{"formula": "α-cristobalite SiO₂(101) at a hydroxyl coverage of 4.9 nm⁻² (one OH per silanol Si)", "case": "reaction O-Zr(C5H5)(NMe2)2* + NH2 → O-Zr(C5H5)(NMe2)(NMeCH2)* + NH3 (hydrogen abstraction by a radical; following O-H* + ZrCp(NMe2)3 → O-Zr(C5H5)(NMe2)2* + HNMe2; the grafted Zr is bonded to one O of the surface), 1.63 nm² supercell", "xc": "HSE06-D3(BJ)//r²SCAN+rVV10", "remark": "not checked against measurements; no other adsorption site was searched", "E(pre-reaction complex) − E(surface) − E(gas-phase reactant) [eV]": -0.19}
{"formula": "mono-Cl-terminated Si(100)-(2×1) (one Cl bonded to each dimer atom)", "case": "etch step H(g) → H (on its neighbour Si), with the surface's Si-Si parted (the first reaction of H• near the Si-Si back bond of (*Si)2(*SiCl)SiCl), 1.18 nm² surface cell", "xc": "r²SCAN+rVV10", "remark": "not checked against measurements", "E_ads of the reactant prior to reaction (more negative = stronger binding) [eV]": -0.07, "ΔE_rxn (separated reactants → product) [eV]": -1.01}
{"formula": "clean Si(001)-2×1", "case": "reaction GeH4(g) → GeH3* + H* (dissociative adsorption) at the two atoms of one dimer (bare Ge and bare Ge), 2.36 nm² cell", "xc": "r²SCAN+rVV10", "remark": "not checked against measurements", "adsorption energy before reaction, E(adsorbed) − E(separated) [eV]": -0.45, "reaction energy ΔE, separated reactants → product [eV]": -1.77}
{"formula": "clean (0001) surface of the α polymorph of Al₂O₃", "case": "reaction MoF6 → MoF5* + F* (dissociative adsorption), 1.37 nm² surface cell", "xc": "rev-vdW-DF2//r²SCAN+rVV10", "remark": "not checked against measurements; the path was followed in a higher electronic state; the surface has already gained unpaired spins", "adsorption energy before reaction, E(adsorbed) − E(separated) [eV]": -1.27}
{"formula": "β-Si₃N₄(0001) surface with 6.0 NH₂ and 6.0 NH groups per nm²", "case": "etch step (*N)Si(OH)3 + HF(g) → *NH + SiF(OH)3(g) (HF breaking the last Si-N back bond; once the site has reacted with 2 H2O), 1.50 nm² surface cell", "xc": "r²SCAN+rVV10", "remark": "not checked against measurements", "E_ads of the reactant prior to reaction (more negative = stronger binding) [eV]": -0.96, "ΔE (separated reactants → separated products) [eV]": -0.55, "energy change from the separated reactants to the products as adsorbed, desorption not included [eV]": -1.81, "desorption energy of the volatile product [eV]": 1.26}